crystal  case  functional  remark  valence-band maximum relative to that of the wurtzite phase, aligned at the anions [eV]  conduction band minimum relative to that of the wurtzite phase, anion-aligned [eV]
Zn/V co-doped zinc-blende AlN (4.17% Zn and 2.08% V, as fractions of cation sites)  cell and ions relaxed to zero stress, single Al45Zn2VN48 SQS cell  HSE06 on r2SCAN+rVV10 geometries  not checked against measurements  0.77  -0.08